| compound | system | functional | remark | result |
|---|---|---|---|---|
| MoCl2* → MoCl* + Cl* on Mo(110) precovered with 5.3 C/nm² | 1.12 nm² cell | rev-vdW-DF2 | this method puts whole depositions too far uphill; the surface itself rearranges; the layer rearranges into a higher form than its reference, and a lower one may exist; the layer has a lower arrangement that the search missed | surface reaction energy ΔE, each adsorbate in its own cell -0.89 eV |
| elementary step CH3NC(CH3)NC* → CH2NC(CH3)NC* + H* at the Co/Si-terminated (100) surface of CoSi | - | rev-vdW-DF2 | not checked against measurements | surface reaction energy ΔE, each adsorbate in its own cell 0.27 eV |
| amorphous MoO3 with 4.1 OH per nm² (a model of molybdenum's native oxide) | reaction O-H* + Hf(NMe2)4 → O-Hf(NMe2)3* + HNMe2 (Hf(NMe2)4 = tetrakis(dimethylamido)hafnium) at a full inhibitor layer of acetic acid (bound by AcOH + OH* → C2H3O2* + H2O; 4.1 per nm²), less one molecule per cell,, 1.46 nm² cell | HSE06-D3(BJ)//r²SCAN+rVV10 | not checked against measurements; a structure isn't fully relaxed; its electronic state is in doubt; one patch of a glass that a learned potential made; the reference layer relaxed to a lower form | energy of the adsorbed products relative to the separated reactants -2.72 eV; ΔEr for non-interacting reactants going to non-interacting products -1.93 eV |
| SiF4* → SiF3* + F* on the Ni/Si-terminated NiSi(010) surface (lattice parameters b < a < c) | - | r²SCAN+rVV10//rev-vdW-DF2 | not checked against measurements | surface reaction energy ΔE, each adsorbate in its own cell -0.93 eV |
| β-Si3N4(0001) with 6.0 NH2 and 6.0 NH per nm² | etch step (*N)2ZrF2 + HCl(g) → (*N)ZrClF2 + *NH (HCl breaking the Zr-N back bond; once the site has reacted with 1 HF; Zr in place of the reacting Si atom; the site also has a dative bond to *NH; the site also has a dative bond to *NH2), 1.50 nm² cell | r²SCAN+rVV10 | not checked against measurements; other bonds change too | ΔEr for the best of the sites examined (separated reactants to product) -1.24 eV |
| CH4* -> CH3* + H* on γ-TiAl(110) with Al termination | - | optB88-vdW//rev-vdW-DF2 | not checked against measurements | surface reaction energy ΔE, each adsorbate in its own cell 0.12 eV |
| AlN(0001) surface terminated by NH2 on three quarters of the top Al and by NH3 on the remaining quarter | reaction N-H* + HfCp(NMe2)3 → N-Hf(NMe2)3* + CpH (HfCp(NMe2)3 = (cyclopentadienyl)tris(dimethylamido)hafnium), 1.00 nm² cell | ωB97M-V//r²SCAN+rVV10 | not checked against measurements; the polar slab has an unscreened field | overall energy change from isolated reactants to isolated products (with annealing of the surface) 0.32 eV |
| OH-covered bixbyite In2O3(111), bridging OH site density 3.4 per nm² | reaction O-H* + O-GaMe2* → (O)2GaMe* + CH4 (later ligand exchange; following O-H* + GaMe3 → O-GaMe2* + CH4; the grafted Ga is bonded to one O and one OH of the surface), 1.78 nm² cell | r²SCAN+rVV10 | not checked against measurements | reaction energy to the separated products at the best site found 0.73 eV |
| surface decomposition of SiHBr3* to SiHBr2* + Br* on the Si termination of tetragonal-phase MoSi2(112) | - | RPBE//rev-vdW-DF2 | not checked against measurements | surface reaction energy ΔE, each adsorbate in its own cell -1.38 eV |
| methylated amorphous SiO2 (a model of SiOCH), with 2.8 Si-CH3 and 1.4 OH per nm² | reaction WF6 → WF5* + F* (opening one of the surface's Si-O bonds), 1.45 nm² cell | r²SCAN+rVV10 | not checked against measurements; one patch of a glass that a learned potential made; the slab may have a lower form | energy of the adsorbed products relative to the separated reactants 0.11 eV |
| the reaction RhCl(PF3)2* + Al(CH3)2* → Al(CH3)2Cl* + Rh(PF3)2* on Rh(111) | - | optB88-vdW//rev-vdW-DF2 | this method puts whole depositions too far uphill | surface reaction energy ΔE, each adsorbate in its own cell 0.20 eV |
| Si0.5Ge0.5(100)-(2×1), with one F on each dimer atom | etch step (*Ge)2SiF2 + F(g) → (*Ge)SiF3 + *Ge• (F• breaking the Si-Ge back bond, from the Si side; once the site has reacted with 1 F2), at a site where one Si atom starts bonded to F at 1.58, F at 1.59, Ge at 2.37, Ge at 2.37 Å, 1.22 nm² cell | RPBE//r²SCAN+rVV10 | not checked against measurements; a structure isn't fully relaxed; its electronic state is in doubt; one random arrangement of the alloy | reaction energy referenced to the separated reactants -4.01 eV |